DFT results

Calculations on the (11-20) Ni2Co3Ir surface [P3m1] (7.7 Å thick film) with hybrid DFT (HSE06) (remark: doubtful: the run may have ended in a false, metastable or unconverged electronic or spin state) yield a magnetic moment per atom of 1.36 μ_B/atom.

With DFT-PBEsol, we obtain for Mo2Nb4Si3Ge [Amm2] a longitudinal acoustic velocity (polycrystalline average) of 6.941 km s⁻¹, a v_t (polycrystal) of 3.951 km s⁻¹ and a Debye temperature Θ_D from the average sound velocity of 526.8 K.

Calculations on PdPt3 [P63/mmc] with DFT-PBEsol yield a minimum optical phonon frequency ω_min at the Γ point (imaginary modes negative) of 44.95 1/cm.

Calculations on the (110) IrCr surface [P4/mmm] (9.3 Å thick film) with PBEsol+DMFT yield a maximum long-time d-shell magnetic moment in the paramagnetic phase of 2.359 μ_B and a largest instantaneous d-shell magnetic moment of 3.022 μ_B.

Calculations on the (100) GaCd2AgSe4 surface [I-42m] (9.0 Å thick film) with DFT (LDA) yield an electron affinity of 4.99 eV.

With MACE-MPA-0 (machine-learned potential), we obtain for the (001) Sc4AsSe4 surface [I4/m] (8.1 Å thick film) a γ_surf of 0.38 J/m².

With TM, we obtain for the (100) Al2Ti surface [Pmmn] (6.2 Å thick film) (remark: doubtful: it includes the strain energy of another functional's geometry) a γ_surf of 1.75 J/m².

Calculations on the (10-10) Cu4Hf3Si2 surface [P-62m] (21.6 Å thick film) with DFT (r2SCAN) yield an avg. NN distance r_NN of 2.475 Å, a slab thickness between the outermost nuclei of 20.37 Å and a minimum nearest-neighbour distance of 2.370 Å.

With r2SCAN+rVV10, we obtain for CrRh2Co [I4/mmm] a N(E) within ~0.4 eV of E_F of 1.144 states/eV per atom, a spin polarization ratio near the Fermi energy of -1.70 % and a maximum local spin moment of 2.646 μ_B.

Calculations on a (010) film of Ga (about 12 Å thick, with Al for the outermost Ga) with DFT-PBEsol (remark: doubtful) yield a N(E) within ~0.2 eV of E_F of 0.408 states/eV per atom.

With DFT (LDA), we obtain for Mg4P6N12S [I-43m] a calculated largest energy gap near the Fermi level of 4.837 eV and a calculated E_gap (HOMO-LUMO) of 4.837 eV.

Calculations on neutral H at an interstitial site in KIBr6 [P-1] (supercell size: 24 atoms) with DFT (r2SCAN) yield a net spin magnetisation per cell of 1 μ_B and a maximum local spin moment of 0.431 μ_B.

Calculations on PtRhFeMg [F-43m] with DFT-PBEsol yield a maximum local spin moment of 3.259 μ_B.

With BLYP, we obtain for the (010) Pt3Fe2 surface [Fdd2] (12.9 Å thick film) (remark: doubtful: the cells may differ in a second way, such as a distortion that only some of them made, so their differences needn't come from the stated change) a N(E) within ~0.2 eV of E_F of 0.869 states/eV per atom, a spin polarization ratio near the Fermi energy of -57.10 % and a maximum local spin moment of 3.206 μ_B.

Calculations on Cu3Pt2 [Pm] with r2SCAN+rVV10 yield a N(E) within ~0.4 eV of E_F of 0.525 states/eV per atom.

With DFT-PBEsol, we obtain for Bi2Ag2Ba [P21/m] an a-axis length of 4.954 Å, a b-axis length of 4.892 Å, a lattice parameter c of 11.63 Å, a mass density of 9.082 g cm⁻³, an avg. NN distance r_NN of 2.957 Å and a β (conventional cell) of 90.83 degrees.